DFT results

aqueous Si-N bond scission in Si(NH2)2F-N(SiH3)2 (a cluster representing silicon nitride) by H3PO4 in the presence of H3O⁺, 3 extra explicit H2O, [preassociated etchant] = 1 M, associative mechanism by ωB97M-V/SMD//B3LYP-D4 (remark: this method missed its lab check) → free energy ΔG of the fifth activated complex (2 hydrogen transfers) relative to the separate reactants at 25 °C -56.1 kJ/mol, Gibbs energy change from the separated reactants to the fifth intermediate (adduct) at 25 °C -93.9 kJ/mol, Gibbs energy of the sixth activated complex (Si-N cleavage) minus the summed Gibbs energies of the isolated reactants at 25 °C -73.0 kJ/mol, ΔG(separated reactants → product complex) at 25 °C -94.6 kJ/mol
the aqueous cleavage of the Ge-O bond of GeF3-OSi(OH)3 (a cluster model of a silicate of Ge) by HCl, 3 further explicit waters, etchant at 1 mol/L, its parts already together, associative path by PBE0-D3(BJ)/SMD//B3LYP-D4 (remark: this method missed its lab check) → ΔG(TS5, Ge-O breaking) at 25 °C relative to separated reactants -5.4 kJ/mol, ΔG(separated reactants → product complex) at 25 °C -32.6 kJ/mol